Computed values

At the PBE0-D3(BJ)/SMD//B3LYP-D4 level, aqueous-phase Si–O hydrolysis of the borosilicate glass model SiF3–OB(OH)2 with H3O⁺ as the acid (3 further explicit waters, etchant at 1 mol/L, associative path) (remark: this method missed its lab check; the change with temperature is unreliable; a lower path may exist; probably too high, as the hydronium must stay beside the bond) shows a common logarithm of the transition-state theory (TST) rate per bond per second in 1 molar etchant at 80 °C of 0.7 and a common logarithm of the transition-state theory (TST) rate per bond per second in 1 molar etchant at 160 °C of 1.1.
According to HSE06 on r2SCAN geometries, an In atom (bonded to 5 O; 3.79 Å from the defect) at interstitial H (charge -1; as a hydroxyl; nearest metals Zn at 2.4 Å, In at 2.5 Å, In at 2.5 Å, In at 2.6 Å and Ga at 2.9 Å) in low-density amorphous structure of InGaZnO4 at 5.53 grams per cubic centimetre (remark: such values missed their lab check, which had only other elements; a learned potential made the glass; it may ionize in a larger cell; metals trap two of the electrons, and in HSE06 such forms are almost never as stable as charge +1) has a C_Q (e²qQ/h) of ¹¹⁵In of 168 MHz.
According to r2SCAN-D4/SMD//B3LYP-D4 with 12 explicit outer waters, the aqueous deprotonation step [WO3(OH)]⁻ → [WO4]²⁻ + H⁺ (remark: the same calculation in ωB97M-V/SMD missed its lab check; the method's mean absolute error on like measurements is 2.6 log units) has a −log K_a at 25 °C of 2.7.
According to hybrid DFT (HSE06), the (N_{O}–Cl_{O}) defect complex in baddeleyite (zirconium oxide) (in its lowest form at each charge) (remark: not checked against measurements) has a defect relaxation volume for q = 0 of 6.1 Å³, a slope of the defect formation energy versus biaxial strain in the (001) plane (tensile positive) for charge state 0 of -265 meV/% and a strain derivative of the defect formation energy under uniaxial tension along [100], charge state 0 of -27 meV/%.
At the HSE06 at r2SCAN's lattice level, the (H_{i}–H_{i}) defect complex in hafnium zirconate (HfZrO4) [Pc, monoclinic] (polar orthorhombic phase, Hf and Zr in alternate (001) planes, charge 0, C1 symmetry) shows a d(H–H) at the defect of 0.745 Å.
According to r2SCAN + spin-orbit coupling + Boltzmann transport with a constant mean free path, AlAu2 [Pnma, orthorhombic] (r2SCAN structure, axes b < a < c) (remark: not checked against measurements) has a transverse Lorentz-force magnetoresistance Δρ/ρ (mean over three axes, B × MFP = 100 T nm) of 4.5 %, a transverse Lorentz-force magnetoresistance Δρ/ρ (mean over three axes, B × MFP = 1000 T nm) of 88 %, a longitudinal orbital MR ratio [ρ(B) − ρ(0)]/ρ(0) at Bℓ = 100 T nm, three-axis mean of 1.6 % and a longitudinal orbital MR ratio [ρ(B) − ρ(0)]/ρ(0) at Bℓ = 1000 T nm, three-axis mean of 26 %.
At the transition-state theory on r2SCAN+rVV10 level, the reaction MoO2Cl2 → MoO2Cl* + Cl* at a full inhibitor layer of trimethylamine (bound by NMe3 → C3H8N* + ½ H2; 3.3 per nm²), less one molecule per cell, on bare Mo(110) surface (1.54 nm² cell, gas at 10 Pa) (remark: not checked against measurements; an unconfirmed saddle; its electronic state is in doubt; the product can fall back, so it assumes a further step that takes 1 s; with estimated vibrations) shows a log₁₀ of the net reaction rate per surface site (s⁻¹) at 250 °C, side reactions ignored of 3.9, a log₁₀ of the net reaction rate per surface site (s⁻¹) at 400 °C, side reactions ignored of 3.1 and a log₁₀ of the net reaction rate per surface site (s⁻¹) at 550 °C, side reactions ignored of 2.6.
At the r2SCAN+rVV10//rev-vdW-DF2 level, SiH3CH3(a) → CH3(a) + SiH3(a) at the Si-terminated CoSi2(111) surface (remark: not checked against measurements) shows a ΔE_rxn (species adsorbed separately) of -0.99 eV.
According to ωB97M-V//r2SCAN+rVV10, the reaction Al* + F* + HNMe2(g) → Al(NMe2)* + HF(g) at a top Al atom (originally bonded to 2 O and 2 F) on amorphous Al2O3 surface with an F coverage of 7.2 nm⁻² (1.11 nm² cell) (remark: not checked against measurements; one patch of a glass that a learned potential made; the surface is metastable, as it has a lower form) has a reaction energy of ligand uptake of 0.92 eV.
At the DFT (r2SCAN) level, an O atom (bonded to 1 In and 3 Zn; 3.73 Å from the defect) at interstitial H (charge +1; as a hydroxyl; nearest metals In at 2.5 Å, Zn at 2.5 Å, Zn at 2.5 Å, Zn at 2.7 Å and In at 2.8 Å) in amorphous In-Ga-Zn-O (In:Ga:Zn = 1:1:4) (remark: not checked against measurements; a learned potential made the glass; includes a lasting rearrangement of the glass; without the cell's charged background, about 0.2 eV higher per unit of positive charge; with the core hole its sign may differ) shows an O 1s binding energy shift without final-state effects, relative to the O average in the defect-free film of 0.13 eV and a change in the atom's initial-state O 1s binding energy on introducing the defect of 0.07 eV.
According to rev-vdW-DF2//r2SCAN+rVV10, the reaction [C5H6O2]H* + Hf(OtBu)4 → [C5H6O2]Hf(OtBu)3* + tBuOH (Hf(OtBu)4 = tetrakis(tert-butoxo)hafnium) at a full inhibitor layer of acetylacetone (enol) (bound by Hacac → C5H7O2* + ½ H2; 2.5 per nm²), less one molecule per cell, on bare Ru(0001) surface (1.57 nm² cell) (remark: not checked against measurements; an unconfirmed saddle) has a ΔE_TS (vs. separated reactants) of -0.20 eV and an activation barrier relative to the adsorbed state of 0.86 eV.
At the r2SCAN+rVV10 level, Si(111), with one H on each top Si atom, after adsorbing 1.7 HF per nm² (1.15 nm² cell) (remark: a rebuilt layer, which a real surface needn't reach; this method missed its lab check on level shifts) shows a change in the vacuum level from the unmodified surface, with potentials aligned deep in the slab of 0.26 eV.
At the ωB97X-D3(BJ) level, gaseous SeHBr⁺ (doublet, cation of: bromohydridoselenium) shows a ZPVE of 0.224 eV.
According to CCSD(T)//ωB97X-D3(BJ), the gas-phase ion-pair formation e⁻ + ZrF3(OH) → ZrF2(OH)⁺ + F⁻ + e⁻ (remark: not checked against measurements) has a 0 K thermochemical limit for the reaction of 10.77 eV.
According to transition-state theory on r2SCAN+rVV10 (no better than guessing on published processes), the initial uptake of (benzene)(1,3-cyclohexadiene)ruthenium after the inhibitor aniline (100 Pa; a layer with a one-molecule gap in each cell wherever it stays) on bare Ru(0001) vs. methylated amorphous SiO2 standing in for SiOCH, σ(Si-CH3) = 2.8 nm⁻², σ(OH) = 1.4 nm⁻² (precursor at 10 Pa) (remark: this method missed its lab check on sticking probabilities; first steps on ideal surfaces, not a film's selectivity; one patch of a glass that a learned potential made; the limits are for a further step that takes 1 s or no time; the slab may have a lower form; this approach missed its lab check on selectivity; uptake on Ru(0001) may be too high; uptake on SiOCH is rough) has a log10 uptake-rate ratio, Ru(0001) over SiOCH, at 150 °C (lower bound) of 9.9, a log10 uptake-rate ratio, Ru(0001) over SiOCH, at 250 °C (lower bound) of 9.2, a log10 uptake-rate ratio, Ru(0001) over SiOCH, at 350 °C (lower bound) of 8.8, an upper limit of log10(R_Ru(0001)/R_SiOCH) for uptake at 150 °C of 12.4, an upper limit of log10(R_Ru(0001)/R_SiOCH) for uptake at 250 °C of 13.8 and an upper limit of log10(R_Ru(0001)/R_SiOCH) for uptake at 350 °C of 14.7.
According to RPBE on rescaled r2SCAN geometries, an excess oxygen atom in a-Ru37Ta37N26 (mean over cells, most stable site half filled in equilibrium with ideal triplet O2 gas) (remark: not checked against measurements; a learned potential made the glass) has a base-10 logarithm of the gas pressure in bar at 25 °C of -82.1, a base-10 logarithm of the gas pressure in bar at 100 °C of -63.6 and a base-10 logarithm of the gas pressure in bar at 400 °C of -31.1.
At the r2SCAN-D4//ωB97X-D3(BJ) level, the gas-phase dissociative electron attachment e⁻ + PtO(OH)2 → Pt(OH)2⁻ + O (remark: not checked against measurements) shows a 0 K thermochemical limit for the reaction of 1.16 eV.
According to HSE06 ΔSCF on r2SCAN+rVV10 geometries, a C atom (in C4H13HfN2O; bonded to 3 H and N; C-N 1.47 Å; one of 3 alike) of the adsorbed product of the step O-Hf(C5H5)(NMe2)2* + H2O → O-Hf(NMe2)2(OH)* + CpH (earlier: HfCp(NMe2)3 binds at O-H and loses NMe2 as HNMe2) on α-cristobalite SiO2(101) with 4.9 single silanols per nm² (coverage 0.61 per nm²) (remark: its lab check passed, but had no case like this; the product may have lower forms) has a C 1s core-electron binding energy (CEBE) from the adsorbate-free substrate's vacuum level on a scale anchored to one measured line of 291.01 eV.
According to a collision-limit estimate on ωB97M-V//PBE0-D3(BJ), the gas-phase reaction In(OtBu)3 → In(OtBu)2 + OtBu (remark: not checked against measurements) has an upper-bound log10 k(p→∞) at 200 °C, with k in s⁻¹ of -13.6, an upper-bound log10 k(p→∞) at 300 °C, with k in s⁻¹ of -7.6 and an upper-bound log10 k(p→∞) at 400 °C, with k in s⁻¹ of -3.3.
According to r2SCAN ΔSCF on r2SCAN+rVV10 geometries, a B atom (in B2H6; bonded to 4 H, and to Hf of the surface) of reacted B2H6 (rearranged) on clean m-HfO2(-111) (coverage 0.76 per nm²) (remark: not checked against measurements; other products may be lower) has a B 1s binding energy shift relative to B bonded to 4 H and B in gas-phase B2H6 of -3.22 eV, a ΔBE_initial-state(B 1s) vs. B bonded to 4 H and B in B2H6(g) of -1.05 eV and a final-state contribution to the B 1s core-level shift relative to B bonded to 4 H and B in gas-phase B2H6 of -2.17 eV.
According to hybrid DFT (HSE06), φ-AgIn2 [I4/mcm] (remark: not checked against measurements) has an a-axis ρ₀λ figure of merit in the constant-mean-free-path approximation of 9.43 ×10⁻¹⁶ Ω m², a ρλ along the c axis at constant λ of 9.44 ×10⁻¹⁶ Ω m² and a (ρ₀λ)_avg, average over transport directions, constant mean free path of 9.43 ×10⁻¹⁶ Ω m².
According to r2SCAN-D4//PBE0-D3(BJ), the gas-phase reaction BCl3 + H2O → BCl2(OH) + HCl (remark: not checked against measurements; the barrier from the reactants' complex may be much higher) has an enthalpy of activation at 298 K (one step, relative to separated reactants) of 24.7 kJ/mol.
According to r2SCAN+rVV10, a titanium adatom on tantalum (110) (remark: this method missed its lab check on metal adatoms; functionals disagree on its spin) has an E_ad, free-atom reference (negative for exothermic adsorption) of -4.652 eV.
At the r2SCAN+rVV10 level, one Cu atom on free-standing monolayer h-BN with a single B vacancy, at 4% biaxial tension (where it lands, in a periodic sheet of 71 atoms) shows a HOMO level, with the atom-side vacuum level as zero of -6.02 eV and a lowest unoccupied level relative to vacuum on the atom side of -4.77 eV.
According to PBE0-D3(BJ), the gas-phase reaction CH2ICHO → CH2CHO + I has a Δ_rH(298 K) of 190.7 kJ/mol and an entropy change of the reaction at 298 K and 1 bar of 123 J/(mol K).
According to ωB97X-D3(BJ), gaseous RuH(SiHCl2)(C6H6) has a μ_tot of 4.27 D.
At the r2SCAN+rVV10 level, a surface W atom (bonded to 10 W, and to Mo of the adsorbate; level with the adsorbate-free surface's top heavy atom; one of 2 alike) beside reacted MoOCl4 (split into Cl2Mo (on W), O (on W) and 2 × Cl (on W)) on pristine W(110) (coverage 0.88 per nm²) (remark: other products may be lower) shows a shortest W–W bond length of 2.67 Å, a largest bond length d(W–W) of 3.18 Å and a d(W–Mo_ads) of 2.44 Å.
At the rev-vdW-DF2 level, Al5 cluster on defective freestanding 1L-MoS2, with 1 of every 16 top-face S atoms missing (lowest form found, unreacted with the surface) (remark: the same calculation in r2SCAN+rVV10 missed its lab check; the flat form isn't level) shows an E_f/atom, referenced to the bulk metal of 0.69 eV and a cohesive energy per atom of the adsorbed cluster, including its bonding to the surface, vs. free atoms (positive = bound) of 2.65 eV.
At the r2SCAN+rVV10 level, tetragonal (P42/nmc) HfO2 doped with 12.5 at.% Si (cation basis) (stress-free, one quasi-random Hf28Si4O64 cell) (remark: the tetragonal cell is distorted, and is tetragonal only on average) shows an average AIM (Bader) charge of Si of 3.31 e, an average AIM (Bader) charge of Hf of 2.73 e and an average AIM (Bader) charge of O of -1.40 e.
At the RPBE//rev-vdW-DF2 level, tetragonal tungsten monoboride (remark: not checked against measurements) shows an enthalpy of formation at 298 K (harmonic approximation) of -0.374 eV atom⁻¹.
According to optB88-vdW//rev-vdW-DF2, the reaction MoO2Cl2* + SiCl3* → MoO2Cl* + SiCl4* on Si-terminated hexagonal MoSi2(10-11) (remark: the same calculation in rev-vdW-DF2 missed its lab check; the surface itself rearranges; close to its periodic image, so may depend on the cell's size; only an estimate, as no saddle converged; further bonds break past the saddle) has an activation energy relative to the separately adsorbed reactants of 0.72 eV.
According to transition-state theory on HSE06-D3(BJ)//r2SCAN+rVV10, the reaction N-H* + APTES → N-Si(OEt)2(C3H8N)* + EtOH (APTES = (3-aminopropyl)triethoxysilane) on amorphous Si3N4 with 4.3 NH2 and 4.3 NH per nm² (1.16 nm² cell, gas at 10 Pa) (remark: r2SCAN+rVV10 missed its lab check on sticking probabilities; a higher saddle may lie on the way; crowded by its periodic images; its edge-sharing tetrahedra may be unusually reactive; one patch of a glass that a learned potential made; the slab has a lower form; with estimated vibrations) has a log10 k_fwd (k_fwd in s⁻¹, adsorbed reactant) at 250 °C of -1.0.